Calculated properties

Ti₂PtPdGa₂ (P6̄m2) | OFR2 | density of states within about 0.2 eV of the Fermi level: 0.604 states/eV per atom
Cr6IrRh (Pm-3), +1% biaxial strain in the (001) plane | GGA-PBEsol | density of states within about 0.2 eV of the Fermi level: 1.549 states/eV per atom | energy relative to the unstrained cell: 3.757 meV/atom | mean in-plane stress, positive in tension: 5.052 GPa
Au₃AgIn₃Sb₂ (I4̄m2), -3% isotropic strain within the (110) plane | r²SCAN | density of states within about 0.2 eV of the Fermi level: 0.273 states/eV per atom | mean in-plane stress, positive in tension: -2.030 GPa
YZnSn (P6₃/mmc), +1% isotropic strain within the (0001) plane | r²SCAN | density of states within about 0.2 eV of the Fermi level: 0.443 states/eV per atom | mean in-plane stress, positive in tension: 1.190 GPa
Co₄Ni₂Pd₃ (Immm), cell parameters taken from Ir₄Ni₂Pd₃ | GGA-PBEsol | density of states within about 0.2 eV of the Fermi level: 1.001 states/eV per atom | spin polarisation near the Fermi level: -68.76 % | largest spin moment on one atom: 1.949 μB
PbSi3C2Ge2 (Cm), at 1.5 GPa | GFN1-xTB (tight binding) | density of states within about 0.2 eV of the Fermi level: 0.171 states/eV per atom
3R-tantalum diselenide (R3m), at a pressure of 8 GPa | MS-B86bl | density of states within about 0.2 eV of the Fermi level: 0.727 states/eV per atom | mean Fermi velocity: 3.144 10⁵ m/s
Zr₃Pt₃Al₂Ga (Amm2) | MN15-L | density of states within about 0.2 eV of the Fermi level: 0.327 states/eV per atom
Ta₃Nb₇ (C2/m), +1% (010) biaxial strain, out-of-plane dimension fixed | HSE | density of states within about 0.2 eV of the Fermi level: 1.195 states/eV per atom
TiAgCuAl (F4̄3m) | DFT-LDA | density of states within about 0.2 eV of the Fermi level: 0.482 states/eV per atom | mean Fermi velocity: 4.444 10⁵ m/s
Nb₃WMo₃ (Fmm2), uniaxial strain ∥ [010]: -1.5% | r²SCAN | density of states within about 0.2 eV of the Fermi level: 0.574 states/eV per atom | energy relative to the unstrained cell: 2.611 meV/atom | uniaxial stress, positive in tension: -3.479 GPa
Hf3FeRh2 (P4/mmm), +2.4% biaxial strain in the (001) plane | MS-B86bl | density of states within about 0.2 eV of the Fermi level: 0.681 states/eV per atom | spin polarisation near the Fermi level: 24.27 % | largest spin moment on one atom: 1.283 μB